formula  space group  case  theory  remark  magnetic moment per atom [Bohr magnetons per atom]
Fe2CoNi  R3m  -  r2SCAN  -  2.03
BaReF6  R-3m  (11-20) surface, 11.2 Å film  PBEsol  -  0.38
RbCuMnTeS  C2221  -  HSEsol  not the ground state  1.00
MnFe2Ni2  P4/mmm  (110) surface, t_film = 3.5 Å  PBEsol  -  2.21
Ca2IrGaO6  C2/m  -  PBEsol  -  0.16
Cr2Rh5  C2/c  (001) surface, 16.9 Å film  r²SCAN+rVV10  doubtful  0.46
2H-VSe2  -  two-dimensional structure, 2 ML  LDA  -  0.31
double perovskite MgLa2RhO6  -  (010) surface, t_film = 11.2 Å  HSE06  -  0.10
MoSn2O6  P42/mnm  (001) surface, 4.9 Å film  HISS  -  0.00
Mo3MnGa2C2  P3m1  (11-20) surface, t_film = 7.5 Å  r2SCAN  -  0.42
ScMnSi  -  (100) film, about 8 Å thick (on the ordered crystal's own axes)  SOGGA  -  0.70
Zr5Fe4Rh  P4/mmm  (101) surface, t_film = 9.3 Å  LDA  -  0.37
Co2TlSe2  I4/mmm  -  r2SCAN  doubtful: it relaxed to a cell whose proportions differ from the given one's by over 8%  0.96
Cu2GaFeS4  C2  -  PBEsol  doubtful: it relaxed to a cell whose proportions differ from the given one's by over 8%  0.52
Sc2FeCo3  P6_3/mmc  (10-10) surface, t_film = 12.6 Å  r2SCAN  -  1.00
BaSrCuGe  -  thin film exposing the (11-20) face, film thickness ~9 Å, plane indexed on the ordered lattice, La replacing the outermost Ba atoms  SOGGA  -  0.07